r2SCAN+rVV10 with HSE06 band edges gives the BiOCl/SnSb2Te4 vdW heterojunction (remark: this method failed a lab check: barrier for holes) a hole barrier from SnSb2Te4 into BiOCl of 3.17 eV.